Relaxed structures from a DFT study of these cases:
- the reaction Sc(HCOO)* + F* + HCOOH(g) → Sc(HCOO)2* + HF(g) at a top Sc atom (originally bonded to 6 F) on ScF3(100) at its sixfold site
- the reaction Sc(HCOO)2* + F* → Sc vacancy + ScF(HCOO)2(g) at a top Sc atom (originally bonded to 6 F) on ScF3(100) at its sixfold site
- the reaction Sc* + 3 F* → Sc vacancy + ScF3(g) at a top Sc atom (originally bonded to 6 F) on ScF3(100) at its sixfold site
- the reaction Sc* + 3 F* + 2 HCOOH(g) → Sc vacancy + ScF(HCOO)2(g) + 2 HF(g) at a top Sc atom (originally bonded to 6 F) on ScF3(100) at its sixfold site
- the etch reaction ScF3(s) + 2 HCOOH(g) → ScF(HCOO)2(g) + 2 HF(g) of bulk ScF3 (Pm-3m)
- a top Sc atom (originally bonded to 6 F) carrying 1 HCOO (the surface has 1 F fewer) on ScF3(100) at its sixfold site
- a top Sc atom (originally bonded to 6 F) carrying 2 HCOO (the surface has 2 F fewer) on ScF3(100) at its sixfold site

They can include metastable forms and reference structures, such as a clean host or a free molecule. Learned potentials proposed many of the starting structures, and made any amorphous part.

A slab (C2F88H2O4Sc30), relaxed in r2SCAN+rVV10 with the first 35 atoms held:
126
Lattice="12.7155 0 0 0 12.7155 0 0 0 32.5" pbc="T T F"
F 8.837 1.39 6.002
F 1.21 3.934 6.002
F 6.298 6.477 6
F 11.379 9.02 6.001
F 3.749 11.561 6.002
Sc 8.912 1.263 7.825
Sc 1.282 3.806 7.824
Sc 6.368 6.349 7.822
Sc 11.455 8.892 7.823
Sc 3.825 11.435 7.824
F 10.866 0.598 7.906
F 0.639 1.844 7.917
F 3.237 3.141 7.907
F 5.725 4.387 7.915
F 8.323 5.684 7.906
F 10.812 6.931 7.918
F 0.694 8.227 7.903
F 3.183 9.474 7.919
F 5.78 10.771 7.904
F 8.268 12.017 7.918
F 4.487 0.663 8.087
F 6.963 1.904 8.101
F 9.573 3.205 8.089
F 12.049 4.447 8.099
F 1.943 5.748 8.091
F 4.419 6.989 8.096
F 7.029 8.292 8.088
F 9.506 9.533 8.1
F 12.117 10.835 8.087
F 1.877 12.076 8.102
Sc 0.005 0.001 8.293
Sc 5.091 2.544 8.293
Sc 10.177 5.087 8.293
Sc 2.548 7.63 8.292
Sc 7.634 10.173 8.293
F 8.999 1.153 10.011
F 1.341 3.671 9.968
F 6.444 6.279 9.974
F 11.602 8.775 9.959
F 3.867 11.347 10.006
F 12.608 0.156 10.208
F 4.952 2.664 10.199
F 10.079 5.214 10.207
F 2.447 7.783 10.204
F 7.539 10.291 10.202
F 9.525 9.505 11.731
F 6.967 1.871 11.905
Sc 1.277 3.812 11.915
F 1.873 5.735 11.939
Sc 6.352 6.347 11.925
Sc 11.433 8.904 11.899
F 1.89 12.048 11.932
Sc 8.9 1.266 11.991
F 12.065 4.423 11.977
F 4.427 6.957 11.983
F 12.047 10.827 12.033
Sc 3.824 11.43 11.994
F 4.424 0.648 12.083
F 9.523 3.195 12.06
F 5.757 4.441 12.109
F 6.949 8.274 12.093
F 5.759 10.837 12.084
F 0.663 1.908 12.223
Sc 5.096 2.534 12.249
F 3.18 3.21 12.226
F 8.265 5.758 12.225
F 10.837 6.998 12.158
F 3.218 9.507 12.216
Sc 7.653 10.156 12.235
F 8.308 12.049 12.242
Sc 0.018 12.712 12.242
F 10.825 0.658 12.289
Sc 10.176 5.089 12.264
Sc 2.531 7.622 12.253
F 0.625 8.301 12.257
F 8.642 1.416 14.005
F 1.187 4.013 13.982
F 6.223 6.38 14.009
F 11.234 9.051 13.981
F 3.71 11.516 14.045
F 8.388 9.77 14.076
F 5.234 2.57 14.199
F 10.292 5.098 14.221
F 2.582 7.389 14.204
F 0.302 12.541 14.205
F 6.101 10.538 14.681
F 10.797 0.637 15.443
F 3.506 9.441 15.847
F 4.783 0.45 15.926
Sc 1.312 3.859 15.885
Sc 6.347 6.291 15.917
Sc 11.41 8.933 15.883
Sc 7.669 10.109 15.92
Sc 4.522 11.181 15.864
F 8.314 12.01 15.949
Sc 8.939 1.259 15.979
F 3.145 3.113 15.999
F 0.598 8.367 16.002
F 0.592 1.993 16.14
F 9.626 3.145 16.101
F 8.234 5.711 16.127
Sc 12.581 0.075 16.173
F 10.836 7.068 16.184
F 7.038 8.178 16.191
Sc 5.118 2.44 16.311
F 5.752 4.436 16.265
F 12.185 4.488 16.296
Sc 10.202 5.077 16.348
F 1.96 5.68 16.343
Sc 2.578 7.675 16.301
F 11.959 10.822 16.258
F 7.09 1.915 16.361
F 4.52 6.921 16.365
F 9.556 9.506 16.512
O 1.703 12.154 16.822
F 6.14 10.675 17.086
O 3.58 11.444 17.746
C 2.415 11.865 17.831
O 9.602 0.941 17.937
O 11.773 0.397 18.054
F 4.758 2.353 18.113
F 2.398 8.001 18.099
F 10.121 5.11 18.185
C 10.659 0.703 18.561
H 1.977 11.993 18.83
H 10.618 0.763 19.657

A slab (C2F88H2O4Sc30), relaxed in r2SCAN+rVV10 with the first 35 atoms held:
126
Lattice="12.7155 0 0 0 12.7155 0 0 0 32.5" pbc="T T F"
F 8.837 1.39 6.002
F 1.21 3.934 6.002
F 6.298 6.477 6
F 11.379 9.02 6.001
F 3.749 11.561 6.002
Sc 8.912 1.263 7.825
Sc 1.282 3.806 7.824
Sc 6.368 6.349 7.822
Sc 11.455 8.892 7.823
Sc 3.825 11.435 7.824
F 10.866 0.598 7.906
F 0.639 1.844 7.917
F 3.237 3.141 7.907
F 5.725 4.387 7.915
F 8.323 5.684 7.906
F 10.812 6.931 7.918
F 0.694 8.227 7.903
F 3.183 9.474 7.919
F 5.78 10.771 7.904
F 8.268 12.017 7.918
F 4.487 0.663 8.087
F 6.963 1.904 8.101
F 9.573 3.205 8.089
F 12.049 4.447 8.099
F 1.943 5.748 8.091
F 4.419 6.989 8.096
F 7.029 8.292 8.088
F 9.506 9.533 8.1
F 12.117 10.835 8.087
F 1.877 12.076 8.102
Sc 0.005 0.001 8.293
Sc 5.091 2.544 8.293
Sc 10.177 5.087 8.293
Sc 2.548 7.63 8.292
Sc 7.634 10.173 8.293
F 8.996 1.129 9.975
F 1.311 3.672 10.001
F 6.427 6.293 9.973
F 11.57 8.735 9.964
F 3.847 11.36 10.007
F 12.628 0.185 10.206
F 4.996 2.641 10.202
F 10.116 5.231 10.208
F 2.451 7.799 10.2
F 7.548 10.298 10.205
F 9.555 9.605 11.746
Sc 8.91 1.27 11.921
F 7.027 1.97 11.934
F 1.982 5.707 11.893
Sc 6.348 6.35 11.925
Sc 11.436 8.91 11.906
F 12.152 10.796 11.906
F 9.615 3.16 12.013
Sc 1.281 3.812 11.981
F 12.087 4.516 12.046
F 4.467 7.066 12.002
Sc 3.824 11.425 11.996
F 1.923 12.156 12.014
F 4.551 0.604 12.085
F 5.655 4.473 12.107
F 7.057 8.245 12.125
F 5.723 10.718 12.074
F 10.78 0.56 12.243
F 3.165 3.087 12.214
F 8.23 5.657 12.153
F 10.733 7.042 12.234
Sc 2.527 7.614 12.249
F 3.112 9.541 12.203
Sc 7.655 10.165 12.239
F 8.199 12.106 12.246
Sc 0.01 12.707 12.236
F 0.561 1.923 12.275
Sc 5.099 2.531 12.256
Sc 10.172 5.096 12.263
F 0.588 8.202 12.256
F 8.797 1.431 13.995
F 1.302 4.083 13.992
F 6.276 6.35 14.011
F 11.298 9.188 13.994
F 3.729 11.508 14.039
F 8.427 9.871 14.084
F 5.348 2.529 14.198
F 10.1 5.058 14.22
F 2.597 7.402 14.195
F 12.695 12.363 14.201
F 6.142 10.618 14.682
F 0.595 1.895 15.467
F 3.545 9.409 15.838
F 4.817 0.435 15.946
Sc 8.893 1.32 15.899
F 3.185 3.061 15.908
Sc 6.362 6.292 15.924
Sc 11.455 9.01 15.9
Sc 7.684 10.138 15.929
Sc 4.518 11.165 15.86
Sc 1.3 3.782 15.969
F 0.619 8.391 15.991
F 12.123 4.487 16.051
F 10.832 7.135 16.128
F 7.061 8.204 16.122
F 8.313 12.088 16.055
Sc 0.009 0.121 16.177
F 10.739 0.625 16.205
F 9.585 3.143 16.238
F 5.78 4.423 16.245
F 8.237 5.734 16.244
Sc 5.087 2.442 16.307
Sc 10.231 5.133 16.338
F 1.962 5.666 16.322
Sc 2.581 7.63 16.295
F 7.109 1.908 16.437
F 4.544 6.91 16.381
F 12.029 10.863 16.446
F 9.579 9.573 16.506
O 1.888 12.077 16.606
F 6.15 10.655 17.091
C 2.46 11.811 17.717
O 3.624 11.392 17.782
O 1.019 3.068 17.911
O 0.108 1.024 18.047
F 4.774 2.343 18.115
F 2.407 8.022 18.082
F 10.28 5.151 18.175
C 0.527 2.109 18.542
H 1.897 11.965 18.647
H 0.451 2.212 19.633

A slab (C2F88H2O4Sc30), relaxed in r2SCAN+rVV10 with the first 35 atoms held:
126
Lattice="12.7155 0 0 0 12.7155 0 0 0 32.5" pbc="T T F"
F 8.837 1.39 6.002
F 1.21 3.934 6.002
F 6.298 6.477 6
F 11.379 9.02 6.001
F 3.749 11.561 6.002
Sc 8.912 1.263 7.825
Sc 1.282 3.806 7.824
Sc 6.368 6.349 7.822
Sc 11.455 8.892 7.823
Sc 3.825 11.435 7.824
F 10.866 0.598 7.906
F 0.639 1.844 7.917
F 3.237 3.141 7.907
F 5.725 4.387 7.915
F 8.323 5.684 7.906
F 10.812 6.931 7.918
F 0.694 8.227 7.903
F 3.183 9.474 7.919
F 5.78 10.771 7.904
F 8.268 12.017 7.918
F 4.487 0.663 8.087
F 6.963 1.904 8.101
F 9.573 3.205 8.089
F 12.049 4.447 8.099
F 1.943 5.748 8.091
F 4.419 6.989 8.096
F 7.029 8.292 8.088
F 9.506 9.533 8.1
F 12.117 10.835 8.087
F 1.877 12.076 8.102
Sc 0.005 0.001 8.293
Sc 5.091 2.544 8.293
Sc 10.177 5.087 8.293
Sc 2.548 7.63 8.292
Sc 7.634 10.173 8.293
F 8.887 1.193 10.003
F 1.31 3.675 9.968
F 6.433 6.24 9.97
F 11.516 8.797 9.965
F 3.809 11.364 10.004
F 0.058 0.115 10.21
F 5.069 2.655 10.212
F 10.085 5.206 10.209
F 2.465 7.766 10.203
F 7.639 10.296 10.202
Sc 1.264 3.813 11.915
Sc 6.357 6.356 11.922
Sc 11.449 8.896 11.914
F 4.407 0.666 12.029
F 10.827 0.67 11.977
Sc 8.902 1.263 11.977
F 12.053 4.408 11.997
F 1.864 5.733 11.966
F 4.433 6.966 11.982
F 6.983 8.268 11.98
F 9.534 9.515 12.032
F 5.747 10.819 12.04
F 12.072 10.821 12.006
Sc 3.824 11.439 11.988
F 3.172 3.222 12.14
F 9.488 3.202 12.062
Sc 12.702 0.005 12.245
F 0.669 1.901 12.245
F 6.98 1.872 12.176
F 5.757 4.449 12.164
F 8.265 5.755 12.229
F 10.838 6.991 12.157
F 0.635 8.284 12.197
F 3.187 9.524 12.208
F 1.887 12.057 12.215
F 8.295 12.068 12.234
Sc 5.076 2.549 12.277
Sc 10.167 5.087 12.269
Sc 2.542 7.622 12.263
Sc 7.628 10.164 12.265
F 9.104 1.291 14.038
F 1.212 3.959 13.993
F 6.251 6.494 13.996
F 11.395 9.014 13.981
F 4.052 11.466 13.999
F 12.331 0.011 14.212
F 5.007 2.611 14.228
F 10.292 5.071 14.225
F 2.575 7.419 14.21
F 7.593 9.991 14.217
F 1.904 12.066 15.441
Sc 1.232 3.85 15.904
Sc 6.333 6.378 15.911
Sc 11.43 8.893 15.888
F 3.159 9.539 15.942
F 8.29 12.082 15.93
Sc 8.8 1.288 15.993
Sc 3.795 11.447 15.979
F 4.387 0.647 16.107
F 0.643 1.919 16.13
F 6.965 1.926 16.102
F 9.561 3.132 16.107
F 8.207 5.721 16.072
F 0.576 8.252 16.079
F 3.067 3.21 16.237
F 5.709 4.518 16.216
F 10.816 7.037 16.2
F 9.593 9.534 16.192
Sc 0.158 12.648 16.166
F 12.103 4.403 16.327
F 1.857 5.678 16.31
F 4.482 6.978 16.297
Sc 2.535 7.648 16.341
F 12.127 10.745 16.293
F 5.678 10.809 16.257
Sc 5.02 2.56 16.364
Sc 10.142 5.079 16.355
F 6.989 8.201 16.352
Sc 7.615 10.18 16.355
O 10.91 0.561 16.784
O 3.041 11.631 17.926
C 10.393 0.658 17.965
O 0.955 12.438 18.047
O 9.225 1.046 18.101
F 5.024 2.519 18.198
F 10.044 5.084 18.187
F 2.437 7.857 18.164
F 7.817 10.362 18.17
C 2.038 12.014 18.556
H 11.009 0.393 18.832
H 2.084 11.988 19.653

A slab (C2F88H2O4Sc30), relaxed in r2SCAN+rVV10 with the first 35 atoms held:
126
Lattice="12.7155 0 0 0 12.7155 0 0 0 32.5" pbc="T T F"
F 8.837 1.39 6.002
F 1.21 3.934 6.002
F 6.298 6.477 6
F 11.379 9.02 6.001
F 3.749 11.561 6.002
Sc 8.912 1.263 7.825
Sc 1.282 3.806 7.824
Sc 6.368 6.349 7.822
Sc 11.455 8.892 7.823
Sc 3.825 11.435 7.824
F 10.866 0.598 7.906
F 0.639 1.844 7.917
F 3.237 3.141 7.907
F 5.725 4.387 7.915
F 8.323 5.684 7.906
F 10.812 6.931 7.918
F 0.694 8.227 7.903
F 3.183 9.474 7.919
F 5.78 10.771 7.904
F 8.268 12.017 7.918
F 4.487 0.663 8.087
F 6.963 1.904 8.101
F 9.573 3.205 8.089
F 12.049 4.447 8.099
F 1.943 5.748 8.091
F 4.419 6.989 8.096
F 7.029 8.292 8.088
F 9.506 9.533 8.1
F 12.117 10.835 8.087
F 1.877 12.076 8.102
Sc 0.005 0.001 8.293
Sc 5.091 2.544 8.293
Sc 10.177 5.087 8.293
Sc 2.548 7.63 8.292
Sc 7.634 10.173 8.293
F 8.998 1.156 9.977
F 1.365 3.738 9.97
F 6.461 6.283 9.971
F 11.601 8.832 10
F 3.849 11.371 10.013
F 12.585 0.057 10.212
F 4.973 2.644 10.204
F 10.065 5.166 10.207
F 2.435 7.745 10.206
F 7.533 10.306 10.196
F 9.522 9.514 11.74
Sc 8.906 1.273 11.924
Sc 1.274 3.812 11.923
Sc 6.353 6.356 11.921
F 4.429 6.946 11.937
F 0.683 1.895 12.023
F 6.979 1.868 11.95
F 12.057 4.402 12.002
F 1.853 5.732 12.04
Sc 11.433 8.905 11.978
Sc 3.825 11.433 12.004
F 1.877 12.032 12.015
F 4.416 0.658 12.103
F 9.499 3.195 12.06
F 5.773 4.439 12.096
F 10.856 6.97 12.085
F 6.946 8.286 12.111
F 5.762 10.853 12.083
F 3.189 3.229 12.246
F 8.266 5.77 12.229
F 3.243 9.504 12.19
Sc 7.659 10.168 12.223
F 12.037 10.841 12.195
F 8.302 12.079 12.211
Sc 0.014 0.01 12.25
F 10.816 0.681 12.252
Sc 5.092 2.544 12.256
Sc 10.175 5.097 12.267
Sc 2.54 7.625 12.26
F 0.649 8.318 12.274
F 8.771 1.387 14
F 1.124 3.796 14.007
F 6.199 6.369 14.001
F 11.18 8.86 14.012
F 3.7 11.495 14.049
F 8.379 9.886 14.067
F 0.193 0.295 14.221
F 5.29 2.569 14.207
F 10.25 5.071 14.229
F 2.712 7.389 14.197
F 6.101 10.628 14.695
F 12.029 10.909 15.507
F 4.814 0.461 15.917
Sc 8.885 1.326 15.904
Sc 1.27 3.78 15.921
Sc 6.339 6.308 15.91
F 0.668 8.336 15.876
F 3.518 9.434 15.924
Sc 7.668 10.146 15.922
Sc 4.505 11.184 15.875
F 3.126 3.054 15.978
Sc 11.478 8.992 15.991
F 8.223 5.74 16.149
F 7.021 8.212 16.121
F 8.305 12.101 16.068
F 10.748 0.699 16.249
F 9.557 3.165 16.159
F 5.757 4.432 16.247
F 10.849 7.087 16.228
Sc 12.662 12.681 16.208
Sc 5.088 2.452 16.314
F 12.148 4.452 16.265
F 1.949 5.612 16.282
Sc 2.566 7.639 16.292
F 7.097 1.925 16.448
Sc 10.204 5.148 16.363
F 4.524 6.9 16.405
F 9.535 9.586 16.441
F 0.587 1.943 16.451
O 1.903 12.121 16.621
F 6.137 10.672 17.099
C 2.507 11.961 17.736
O 3.665 11.525 17.809
O 11.853 9.665 17.938
F 4.743 2.364 18.117
F 2.36 7.908 18.097
O 12.24 11.871 18.079
F 10.101 5.077 18.194
C 12.031 10.726 18.572
H 1.978 12.22 18.662
H 12.007 10.664 19.669
